| Formula | Symmetry | Case | Method | Result |
|---|---|---|---|---|
| trigonal MgZn2P2 | P-3m1 | (11-20) surface plane, slab thickness = 3.9 Å | HSE06 hybrid DFT | mean distance to the nearest neighbour 2.401 Å; distance between the film's outermost nuclei 2.236 Å; shortest distance between two atoms 2.364 Å |
| Ca2InGa3Al4 | P-4m2 | neutral Ga vacancy (4-fold site), 40-atom cell | TASK | density of states within about 0.4 eV of the Fermi level 0.206 states/eV per atom |
| monoclinic ordered MoAs0.75P0.25 | Pm | - | DFT (PBEsol) | longitudinal speed of sound in a polycrystal 6.194 km/s; transverse speed of sound in a polycrystal 3.395 km/s; elastic Debye temperature 452.5 K |
| tetragonal RuAl2 | I4/mmm | (0 0 1) surface plane, slab thickness = 8.4 Å | DFT (PBEsol) | surface energy 1.85 J/m2 |